Compound	Space group	Case	Functional	Remark	Result
carbon	#227	1/6[11-2](111) slip, glide set, ε_zz = +3% with z normal to the slip plane, energies as enthalpies at the resulting constant σ_zz	LDA on r2SCAN geometries	not checked against measurements	unstable stacking-fault energy, relaxed only along the normal 5479 mJ/m²; γ-surface energy at the full slip vector, atoms relaxed only perpendicular to the slip plane 91.4 mJ/m²
4H-silicon carbide	-	P_Si–v_C complex, 4H polytype, charge 0, spin 1/2, on the quasi-cubic site of C and the quasi-cubic site of Si, about Cs symmetry, nucleus: C with 4 Si at 1.87 to 1.89 Å, 1.89 Å from the atom with the most spin	DD-PBE0 on HSE06 geometries	-	carbon-13 contact hyperfine coupling 19.4 MHz; dipolar part of the ¹³C hyperfine interaction, (A∥ − A_iso)/2 3.79 MHz; Voronoi atomic spin population ρ 0.041 electrons
alpha-alumina	-	Mg_Al–v_Al complex, charge -1, spin 1/2, about C1 symmetry, nucleus: O with 4 Al at 1.85 to 2.08 Å, 2.28 Å from the atom with the most spin	r2SCAN on HSE06 geometries	the ground state is unsure	¹⁷O quadrupole coupling constant 3.37 MHz; Voronoi atomic spin population ρ 0.146 electrons
C dangling bond (backed by three Si, a C adatom over a second-layer C) near the interface of nitrided SiO2 on the polar faces of 4H-SiC	-	0.5 Å into the amorphous SiO2 from interface 1, the Si face, (0001), of 4H-SiC against nitrided SiO2, total charge 0, reaction: C• + H2 → C-H + H	r2SCAN	one path at one site in one model; the same calculation in HSE06 missed its lab check	forward barrier height 0.33 eV; reverse barrier 0.29 eV; energy of reaction (final minus initial state) 0.04 eV
one Ti atom on free-standing monolayer 1H-MoTe2 with O in place of one Te of the upper face	-	-	HSE06+rVV10 on r2SCAN+rVV10 geometries	not checked against measurements; assumes that the spin changes freely	ΔE‡ for passage through the sheet from the most stable site 4.16 eV
V_Si near the interface of Si0.75Ge0.25 grown pseudomorphically on Si(001)	-	0.7 Å into Si from interface 1, 4-fold Si-coordinated site	TASK	one site in one model; shallow levels aren't counted; a nearby site is lower; a lower state of another sort isn't counted	stable charge state q at E_F = E_V (Si0.75Ge0.25) 0.00 e; most stable defect charge when the Fermi energy is at the bottom of the Si0.75Ge0.25 conduction band -2 e
wurtzite AlN doped with 41.7% In on the cation sites	-	no applied stress, one quasirandom Al28In20N48 supercell, single-domain homogeneous reversal by way of the h-BN-type structure	LDA	not checked against measurements	barrier height for polarization switching 329.7 meV per formula unit; energy difference between the reversed and initial states at fixed dopant positions -1.3 meV per formula unit; half the switched polarization along c 125.6 μC cm⁻²
slab model of the monoclinic HfO2 (100) surface (P21/c, free-standing, 6 cation layers)	-	with 1 adsorbed HF per face in a 27 Å² surface unit cell	r2SCAN on r2SCAN+rVV10 geometries	not checked against measurements	surface energy (mean of both faces, relative to the crystal and free HF at 0 K) 0.53 J/m2; energy with respect to the bulk monoclinic (P21/c) phase and isolated HF at 0 K 148.7 meV per cation; E_ads per HF on the clean slab (negative if exothermic) -2.444 eV
hafnium carbide	#225	1/2[1-10](110) slip	r2SCAN	not checked against measurements	unstable stacking-fault energy, relaxed only along the normal 2322 mJ/m²; fractional slip displacement at the energy maximum, relaxed only along the plane normal 0.5; peak restoring shear stress from the GSFE curve, normal-only relaxation 23.58 GPa
the gas-phase ligand exchange In(CH3)3 + SiH2I2 → In(CH3)2I + SiH2ICH3	-	-	ωB97M-V//ωB97X-D3(BJ)	not checked against measurements	enthalpy of reaction at 298 K -114.2 kJ mol⁻¹; reaction free energy ΔG at 100 °C and 1 bar -112.1 kJ mol⁻¹; reaction free energy ΔG at 200 °C and 1 bar -111.8 kJ mol⁻¹; reaction free energy ΔG at 300 °C and 1 bar -111.6 kJ mol⁻¹; reaction free energy ΔG at 400 °C and 1 bar -111.4 kJ mol⁻¹
α-cristobalite SiO2(101) with 4.9 Q³ silanols/nm²	-	Ge atom (in GeH2; bonded to 2 H, and to O and Si of the surface) of reacted GeH2 (turned into GeH3O (with OH from the slab, on Si)), at a coverage of 0.61/nm²	HSE06 ΔSCF on r2SCAN+rVV10 geometries	its lab check passed, but had no case like this; a 3p hole stands in for the 3d one; other products may be lower	Ge 3d5/2 BE (vs. E_vac of the adsorbate-free surface, one-point calibration to experiment) 36.47 eV
InP (F-43m) with Mg on 6.25% of the In sites (1.2×10²¹ cm⁻³)	-	periodic array of neutral dopants, at the undoped r2SCAN+rVV10 lattice, no spin-orbit coupling	TASK on r2SCAN geometries	the same calculation in HSE06 missed its lab check	increase in the optical absorption threshold energy 0.603 eV; optical effective mass of the valence-band holes 0.558 m_e; Drude plasma frequency 1.74 eV
the gas-phase dissociative ionization e⁻ + Ti(CF3)(OMe)3 → Ti(CF3)(OMe)2⁺ (rearranged) + OCH3 + 2 e⁻	-	-	r2SCAN-D4//ωB97X-D3(BJ)	not checked against measurements	thermochemical threshold E_th(0 K) 10.02 eV
hcp Ru	P63/mmc	Ge migration by the vacancy mechanism, path: the lowest for long-range travel, on Ru's site, paired with a vacancy of Ru	r2SCAN	a rival form or path lies close; the same calculation in PBEsol missed its lab check	volume of migration, defined as +∂E_m/∂p 2.2 Å³; biaxial strain sensitivity of the activation energy for migration, (001) plane, tension positive -89 meV/%; lower limit over orientations of the slope of hopping barrier versus tensile strain, uniaxial loading along [100] -72 meV/%; max. dE_m/dε over orientations (uniaxial stress ∥ [100], tensile ε > 0) 46 meV/%
SiO2/Si0.5Ge0.5(001) system with the in-plane lattice parameter fixed to that of Si	-	Si atom (bonded to 4 O at 1.62 to 1.63 Å; 4.1 Å into the amorphous SiO2 from the interface) in a stack	HSE06	one small model of the interface; the alloy is an ordered stand-in	ground-state IAO charge of Si 1.86 e
gaseous IrS2	-	name: iridium disulfide	PBE0-D3(BJ)//ωB97X-D3(BJ)	-	electronic energy difference E(quartet) − E(doublet) 0.12 eV
CoSi2	Fm-3m	fluorite-type structure, in shear on (001) along [100], other stresses relaxed	r2SCAN	-	elastic strain energy per atom at a shear strain of 1.4% 0.8 meV per atom; elastic strain energy per atom at a shear strain of 3.5% 4.8 meV per atom; elastic strain energy per atom at a shear strain of 7% 18.2 meV per atom
sublimation 1/2 Al2(dmae)2Cl4(s) → AlC4Cl2H10NO(g)	-	hypothetical P21/c molecular crystal with 2 formula units in the primitive cell, packing taken from the Ga analog	PBE0-D4//rev-vdW-DF2	the same calculation in rev-vdW-DF2 missed its lab check on differences between like compounds	sublimation energy excluding zero-point and thermal contributions 169.4 kJ mol⁻¹; ΔH_subl at T = 298 K 162.7 kJ mol⁻¹
gas-phase dissociative electron attachment e⁻ + Te(OEt)2 → Te(OEt) + OEt⁻	-	-	r2SCAN-D4//ωB97X-D3(BJ)	not checked against measurements	thermochemical threshold E_th(0 K) 0.67 eV
2×1-reconstructed Si(001), otherwise H-terminated	-	reaction PH3(g) → PH2* + H* (dissociative adsorption) at the two atoms of one dimer (bare Ge and bare Ge), lateral cell area of 2.36 nm²	r2SCAN+rVV10	-	new P-Ge bond length in the product 2.34 angstrom; new H-Ge bond length in the product 1.54 angstrom
silicon	-	As_Si–v_Si complex, N↑ − N↓ equivalent to 0 μB at q = +1 and 1 μB at q = 0	HSE06 + one-dimensional multiphonon theory	such values missed their lab check badly, and real capture can be far faster	direct multiphonon hole capture cross-section at room temperature, charge state 0 2.8e-14 cm²; direct multiphonon hole capture cross-section at 150 K, charge state 0 3.6e-14 cm²; direct multiphonon hole capture cross-section at 450 K, charge state 0 2.2e-14 cm²; nonradiative hole capture coefficient at room temperature, direct multiphonon emission, for a centre initially in charge state 0 4.3e-07 cm³/s; thermal activation energy of σ_p near 300 K, hole capture by the defect in charge state 0 -0.01 eV
amorphous indium gallium oxide with an atomic In:Ga ratio of 3:1	-	In atom (with a share of the trapped electrons; neighbours O at 2.11, 2.15 and 2.17 Å; nearest metal In at 2.71 Å; 2.01 Å from the defect) at an O vacancy holding one H (charge -1; as H on metal; the missing O was bonded to 2 In and 1 Ga; nearest metals In at 2.0 Å, In at 2.0 Å, In at 3.4 Å, In at 3.4 Å and In at 3.5 Å)	r2SCAN	not checked against measurements; a learned potential made the glass; metals trap two of the electrons, and in HSE06 such forms are almost never as stable as charge +1; without the cell's charged background, about 0.2 eV higher per unit of positive charge; with the core hole its sign may differ	In 1s BE shift (initial state only) vs. mean In BE of the defect-free film 0.36 eV; initial-state ΔBE(In 1s) vs. the same atom without the defect 0.17 eV
interstitial H in amorphous In-Ga-Zn-O with an In:Ga:Zn atomic ratio of 3:2:1	-	site-averaged value	HSE06 (relaxed in HSE06)	a learned potential made the glass; not checked against measurements; the RPA puts such levels lower in energy; some of its traps are shallow in r2SCAN, and may ionise in a larger cell	E_CBM - E(+1/-1) -0.74 eV; E_C − ε(+1/-1) after any downhill hop in each charge state -0.74 eV
amorphous gallium zinc oxide with an atomic Ga:Zn ratio of 1:2	-	O atom (neighbours Ga at 1.85 Å (which has 4 O), Zn at 1.97 Å (3 O), Zn at 2.06 Å (3 O), Zn at 2.09 Å (5 O); 2.75 Å from the defect) at an O vacancy (charge 0; the missing O was bonded to 1 Ga and 2 Zn; nearest metals Ga at 1.5 Å, Zn at 1.6 Å, Zn at 2.0 Å, Ga at 3.1 Å and Zn at 3.6 Å)	r2SCAN	such values missed their lab check; a learned potential made the glass; the sign means little, as η is near 1	NQCC C_Q for ¹⁷O 2.69 MHz; EFG asymmetry parameter η 0.96
ZrN(100)-supported Ti_4 cluster (bare support)	-	lowest total energy among the structures sampled, no cluster-surface reaction	PBEsol	the same calculation in r2SCAN+rVV10 missed its lab check; its magnetic state differs between methods	energy released per atom when isolated adatoms aggregate into the cluster (positive if exothermic) 1.15 eV; energy to remove one atom from the cluster as an isolated adatom 2.29 eV; formation energy per atom with respect to bulk metal 0.81 eV; average binding energy per atom of the supported cluster, free-atom reference (positive = bound) 5.01 eV; energy cost of dividing into two surface-bound clusters with 2 and 2 atoms 2.10 eV
gaseous RuOBr4⁻	-	doublet, anion of: tetrabromooxoruthenium	ωB97X-D3(BJ)	-	Ru-O internuclear distance 1.638 angstrom; shortest central atom–ligand distance d(Ru–Br) 2.377 angstrom; maximum Ru–Br distance (central atom to ligand) 2.484 angstrom; smallest angle subtended at ruthenium by two bonded bromine atoms 88 °; largest angle subtended at Ru by two Br atoms 170 °; narrowest Br–Ru–O angle 95 °
melt-quenched amorphous InGaZnO4 (quench rate 3 K/ps)	-	O atom (bonded to 2 Ga and 1 Zn at 1.82 to 1.99 Å), non-defective cell, melt-quench realization 7	r2SCAN with semicore states	such values missed their lab check; a learned potential made the glass	NQCC C_Q for ¹⁷O 4.93 MHz
the reaction Zn(C2H5)F* → Zn(C2H5)* + F* on W(110)	-	-	harmonic transition-state theory on RPBE//rev-vdW-DF2	no saddle, as the path falls straight to the products	log10 of the reverse rate coefficient in s⁻¹ per surface site at 300 °C, for unit coverages of the reacting species 11.0; log10 of the probability of reaction per surface impingement from the gas at 300 °C 0.0
Mo3B2	#127	(100) surface orientation, in-plane transport direction orthogonal to [001], no grain boundaries, purely diffuse surface scattering	r2SCAN + a Boltzmann size-effect model	not checked against measurements; its bulk resistivity comes from a calculation that missed its lab check	electrical resistivity as a 5 nm thin film at 295 K 27.5 μΩ·cm; electrical resistivity as a 10 nm thin film at 295 K 23.1 μΩ·cm; electrical resistivity as a 20 nm thin film at 295 K 20.9 μΩ·cm
amorphous oxide with a metal composition of In:Ga:Zn = 1:2:1	-	O atom (bonded to 1 Ga and 3 Zn; 2.79 Å from the defect) at interstitial H (charge -1; as H on metal; nearest metals Zn at 1.7 Å, Ga at 1.9 Å, Zn at 2.6 Å, Ga at 2.9 Å and In at 3.0 Å)	LAK on r2SCAN geometries	such values missed their lab check; a learned potential made the glass; usually not the lowest form at this charge; includes a lasting rearrangement of the glass	NQCC C_Q for ¹⁷O 1.91 MHz
the aqueous cleavage of the Si-Si bond of SiH2(OH)-SiH2CH3 (a cluster model of carbon-doped silicon) by F⁻	-	3 further explicit waters, etchant at 1 mol/L, associative path	r2SCAN-D4/SMD//B3LYP-D4	this method missed its lab check	Gibbs energy change ΔG for forming the prereaction complex from the separated reactants at 25 °C 15.5 kJ mol⁻¹; free energy of intermediate 1 (adduct) at 25 °C with respect to the separated reactants 36.1 kJ mol⁻¹; free energy of the second transition state (Si–Si bond breaking) with respect to the isolated reactants at 25 °C 80.4 kJ mol⁻¹; relative Gibbs energy ΔG of INT2 (bond cleaved, incoming group bound to the central atom, 25 °C, separated reactants as zero) 70.3 kJ mol⁻¹; Gibbs free energy of TS3 (2 H transfers) relative to the separated reactants at 25 °C 66.1 kJ mol⁻¹; Gibbs free energy of the product complex relative to the separated reactants at 25 °C -72.1 kJ mol⁻¹
indium phosphide	-	H_P defect, charge state +2, off-center H, free-carrier scattering neglected, defect concentration 1×10²⁰ cm⁻³	r2SCAN + T-matrix and Boltzmann transport	this method missed its lab check on dopants that give free carriers; the defect's scattering is probably a little low	average phonon-defect scattering rate at 0.5 THz due to force-constant changes only 0.35 ns⁻¹; average phonon-defect scattering rate at 1 THz due to force-constant changes only 13 ns⁻¹; average phonon-defect scattering rate at 1.5 THz due to force-constant changes only 130 ns⁻¹; average phonon-defect scattering rate at 2 THz due to force-constant changes only 74 ns⁻¹; average phonon-defect scattering rate at 3 THz due to force-constant changes only 95 ns⁻¹